{"formula": "Cs2TaNbO6", "sg": "R3m", "xc": "GGA-PBEsol", "lowest zone-centre optic mode frequency (negative when imaginary) [cm^-1]": 115.6, "ε∞ (isotropic average)": 5.102, "polarization-averaged long-wavelength refractive index": 2.259, "refractive index difference ne − no": -0.153}
{"formula": "Ti2VB6", "sg": "P6/mmm", "xc": "MACE-MPA-0 (machine-learned potential)", "lowest zone-centre optic mode frequency (negative when imaginary) [cm^-1]": 249.3}
{"formula": "TaVMoRu", "sg": "P4mm", "case": "+1.5% biaxial strain in the (100) plane", "xc": "r²SCAN", "lowest zone-centre optic mode frequency (negative when imaginary) [cm^-1]": 119.0}
{"formula": "PtSi2", "sg": "Pnnm", "xc": "HSE06", "lowest zone-centre optic mode frequency (negative when imaginary) [cm^-1]": 86.21}
{"formula": "CsSnGaF6", "sg": "P1", "case": "-3.6% strain along the [001] axis, no transverse cell relaxation", "xc": "HSE06", "remark": "doubtful: this method may have relaxed the cell to another structure than the given one", "lowest zone-centre optic mode frequency (negative when imaginary) [cm^-1]": 17.11}
{"formula": "MgCd3S4", "sg": "R3m", "xc": "GGA-PBEsol", "lowest zone-centre optic mode frequency (negative when imaginary) [cm^-1]": 33.84, "ε∞ (isotropic average)": 5.699, "polarization-averaged long-wavelength refractive index": 2.387}
{"formula": "Zn2GeTe4", "sg": "I-4", "xc": "SevenNet-l3i5 (machine-learned potential)", "lowest zone-centre optic mode frequency (negative when imaginary) [cm^-1]": 58.16}
{"formula": "MoO2I2", "sg": "C2/c", "case": "6 GPa", "xc": "r²SCAN+rVV10", "lowest zone-centre optic mode frequency (negative when imaginary) [cm^-1]": 49.77}
{"formula": "Sr2HfPtO6", "sg": "C2/m", "xc": "r²SCAN", "remark": "doubtful: two programs disagree under PBEsol", "lowest zone-centre optic mode frequency (negative when imaginary) [cm^-1]": 59.48}
{"formula": "Y2Sc2Se3S", "sg": "Pm", "case": "-3% biaxial strain in (001), no Poisson relaxation", "xc": "r²SCAN", "lowest zone-centre optic mode frequency (negative when imaginary) [cm^-1]": 102.9}
{"formula": "Hf3TaO", "sg": "Pm-3m", "xc": "PET-OMat-S (machine-learned potential)", "lowest zone-centre optic mode frequency (negative when imaginary) [cm^-1]": 111.2}
{"formula": "Y10CuAu", "sg": "I4/mmm", "xc": "PET-OMat-S (machine-learned potential)", "lowest zone-centre optic mode frequency (negative when imaginary) [cm^-1]": 35.31}